compound; symmetry; theory; remark; result
cubic AlPt₃; -; rMS-RPBEl; -; "density of states N(E) averaged over approximately EF ± 0.2 eV 0.613 states/eV per atom; ⟨vF⟩ 3.911 10⁵ m/s"
zirconium niobium carbide (ZrNb₃C₃); R3m; PBEsol; doubtful: the average over energy may be far from the value at the Fermi level itself, and can even change the other way; density of states N(E) averaged over approximately EF ± 0.2 eV 0.623 states/eV per atom
platinum vanadium silicide (PtV₂Si₂); P4/mbm; HSEsol+SOC; -; density of states N(E) averaged over approximately EF ± 0.2 eV 0.561 states/eV per atom
Sc-Rh-Pd compound Sc₂RhPd; Fm3̄m; r2SCAN; -; "density of states N(E) averaged over approximately EF ± 0.2 eV 0.515 states/eV per atom; ⟨vF⟩ 6.388 10⁵ m/s; direction-averaged Drude plasma frequency 5.829 eV; directionally averaged resistivity–mean free path product 9.782 10⁻¹⁶ Ω m²"